First-principles data

Compound & Space group & Case & Functional & Remark & Defect formation energy [eV] \\
\hline
ordered ZnS0.5Se0.5 & P3m1 & neutral S vacancy defect, 36 atoms per supercell, pure elements as reference & PET-OMat-S (machine-learned potential) & - & 3.62 \\
inverse spinel Ga2MgO4 & Imma & neutral H interstitial defect, 28 atoms per supercell, pure elements as reference & DFT-PBEsol & - & 2.06 \\
ZrHfCN & R3m & neutral O interstitial defect, 28 atoms per supercell, pure elements as reference & DFT-PBEsol & doubtful: it includes the strain energy of another functional's geometry & -0.84 \\
MoVS2Se2 & P3m1 & neutral H interstitial, 24-atom cell, from the pure elements & DFT (LDA) & doubtful: it includes the strain energy of another functional's geometry & -0.59 \\
ordered Mg0.75Cd0.25Te & P-43m & neutral interstitial Te, 32 atoms per supercell, pure elements as reference & DFT-PBE & - & 1.47 \\
TiCoF6 & Fm-3m & neutral Co vacancy defect, 32 atoms per supercell, pure elements as reference & DFT-r2SCAN & not the ground state; doubtful & 3.79 \\
AlTaTiC & P-3m1 & neutral Ta vacancy defect, 32 atoms per supercell, pure elements as reference & DFT-PBEsol & - & 4.12 \\
ordered Sn0.5Ge0.5Te & P4/mmm & neutral Ge vacancy defect, 32 atoms per supercell, pure elements as reference & DFT-PBEsol & doubtful & 0.22 \\
KCsO & F-43m & neutral K on the Cs site, 48 atoms per supercell, pure elements as reference & DFT-PBEsol & doubtful: it includes the strain energy of another functional's geometry & -0.18 \\
ordered Si0.5Ge0.25Sn0.25 & P3m1 & neutral Si on the Ge site, 36 atoms per supercell, pure elements as reference & DFT-PBE & - & 0.12 \\
TaNbO5 & Pm & neutral Nb-on-Ta antisite, 28-atom cell, from the pure elements & SevenNet-l3i5 (machine-learned potential) & - & 1.17 \\
AlNi2Ti & Fm-3m & neutral Al on the Ni site, 32 atoms per supercell, pure elements as reference & MACE-MPA-0 (machine-learned potential) & - & 0.96 \\
CaMgTe2 & P3m1 & neutral Ca vacancy, under +1.2% of biaxial strain in the (0001) plane, 36-atom cell, from the pure elements & DFT-PBEsol & - & 4.77 \\
MoNbSe4 & Cm & neutral Nb on the Mo site, 36 atoms per supercell, pure elements as reference & MACE-MPA-0 (machine-learned potential) & doubtful: it includes the strain energy of another functional's geometry & -0.63 \\
SnGe3Si8 & P3m1 & neutral Ge-on-Si antisite (site 3 of 8), 36-atom cell, from the pure elements & MACE-MPA-0 (machine-learned potential) & - & 0.01 \\
Li & Im-3m & neutral C interstitial, 54-atom cell, from the pure elements & PET-OMAD-S (machine-learned potential) & - & 1.69 \\